Calculated properties

We ran r2SCAN+rVV10 with HSE06 band edges on Pt(111) on BP(110) (zinc blende structure) and found that its n-SBH is 1.48 eV.
When P6/mmm LaCu2(10-11) on P21/c La2Si2O7(001) is calculated with r2SCAN+rVV10 with HSE06 band edges (remark: this method failed a lab check: a barrier's change between two metals on one substrate), the n-SBH is 2.39 eV and the p-SBH is 4.56 eV.
We ran hybrid DFT (HSE06) on Pd(001) contact on GaAs(001) with As replaced by S at the interface (1.56×10¹⁴ cm⁻²) (remark: the reference site may not be converged; an idealized interface; the same calculation in r2SCAN failed its lab check on Si and Ge) and found that its dopant energy at the interface relative to that in bulk GaAs is -1.21 eV.
We ran r2SCAN+rVV10 on hexagonal ruthenium (10-11) on orthorhombic InGaN<sub>2</sub> (010) [wurtzite (10-10)] (remark: this method failed a lab check: work of separation) and found that its ideal work of separation (W<sub>sep</sub>) is 2.90 J m-2.
We ran r2SCAN+rVV10 with HSE06 band edges on cadmium (0001)/corundum-type alumina (0001) and found that its n-SBH is 4.72 eV.
We ran r2SCAN with HSE06 band edges on the interface between lanthanum and F-terminated diamond (100) (remark: this method failed its lab check) and found that its n-SBH is 0.36 eV and its p-SBH is 4.94 eV.
When cubic VIr<sub>3</sub> (100) on tetragonal Ba<sub>3</sub>TiS<sub>5</sub> (001) is calculated with r2SCAN+rVV10, the minimum interfacial distance is 2.41 Å and the dipole potential step across the interface is 1.12 eV.
We ran r2SCAN+rVV10 on Pnnm CaBr2(100) on Fd-3m ZnAl2S4(100) and found that its ideal work of separation (W<sub>sep</sub>) is 0.80 J m-2, its minimum interfacial distance is 2.41 Å and its dipole potential step across the interface is -0.20 eV.